Calculated properties

compound; space group; system; functional; remark; CBM effective mass [m_e]
Rb2Tl4TaNbSe8; P-42m; -; HLE16; doubtful; 2.63
Al1 Mn1 Si1; No. 107; -; DFT-PBEsol; doubtful; 0.99
Al1 Ga1 Sb2; No. 29; -; MVS; -; 0.09
ScAsO3; R3m; -; DFT-HSE06; -; 0.98
H1 I2 Sc1; No. 63; -; rVV10; doubtful; 1.14
As1 Ga5 P2 Sb2; No. 44; -; r2SCAN+rVV10; -; 0.08
Ag1 Fr2 Na1 S2; No. 12; -; TASK; -; 0.44
Cs2Rb2Ag3AuS2Se2; P1; -; DFT-r2SCAN; -; 0.47
Cs4 Cu1 Rb1 Sb2; No. 166; -; DFT-PBEsol; -; 0.20
Ru3 Sb2 Ti2; No. 160; -; DFT-PBEsol; -; 0.66
Hg1 O3 V1; No. 2; -; HSE06+D3(BJ); -; 1.32
S3 Te1 Zn4; No. 121; -; PBEsol+D3(BJ)+U; -; 0.18
Ag1 Ca2 Ga1 Se4; No. 121; -; DFT-HSE06; -; 0.22
Ga1 N2 Y1; No. 156; -; DFT-r2SCAN; -; 0.15
La6AgAuO12; C2/m; -; SCAN+rVV10; -; 1.82
Ge1 O16 Si3 Sr8; No. 1; -; DFT-PBEsol; -; 0.44
S1 Se2 Te2 Zn5; No. 119; -; DFT-PBEsol; -; 0.09
Sr4SeTe3; Cmmm; -; DFT-r2SCAN; doubtful; 0.36
Mo2 Se1 Te3; No. 8; atomically thin sheet, 1L nanosheet; DFT-HSE06; -; 0.54
Mn1 O4 S1; No. 63; -; DFT-PBEsol; -; 1.71
Al3 Ga1 In2 P6; No. 8; -; DFT-r2SCAN; doubtful; 0.26
S1 Se1 W1; No. 12; -; rev-vdW-DF2; doubtful; 0.51
I6 Li2 Pd1; No. 162; -; rev-vdW-DF2; doubtful; 1.79
F6 Li2 Sn1; No. 150; -; optB88-vdW; -; 0.78
N1 O1 Sb1 Th2; No. 119; -; SCAN+rVV10; doubtful; 0.23
Ga2 S1 Te1; No. 164; atomically thin sheet, 2 ML; HSE06+D3; -; 0.19
Hg2 In3 Li3 S5 Se3; No. 1; -; HISS; -; 0.22
Cd1 Se1 Te4 Zn4; No. 160; -; r2SCAN+SOC; -; 0.12
Zr2SeS; Pc; -; mTASK; doubtful: the gap is so narrow that the bands may be inverted; 0.52
Cs2SnPbSe6; P1; -; DFT-PBEsol; -; 0.49
Bi2 Ca1 O6 Sr1; No. 146; -; MVS; -; 0.41
Ge1 Hg1 K2 Se4; No. 121; -; BLYP; -; 0.44